Calculated properties

[SG4] Zr2InC MAX phase: mean atomic volume = 17.9 Å3/atom